Simulation summary

formula; space group; method; mean interband ε2 from 800 to 2500 nm
NiPd3Si4; P2_1/m; r²SCAN; 19
Ti2NbGa4; I4/mmm; r²SCAN; 27
La2HfPt3Ge4; P-4m2; r²SCAN; 24
Zr3Ru3Ge2Si; P-62m; r²SCAN; 19
vanadium disilicide; Fddd; r²SCAN; 14
LaYPdPt; Amm2; r²SCAN; 27
Ta2PdAl3; P6_3/mmc; r²SCAN; 40
Zr2Co2Ir2ZnIn; P-4m2; r²SCAN; 25
Zr2Au3Al2; C2/m; r²SCAN; 35
BiScS2; C2/c; r2SCAN+rVV10; 1.1
dichromium phosphide; P-62m; r²SCAN; 28
Sc3GeSe2; Immm; r²SCAN; 4.1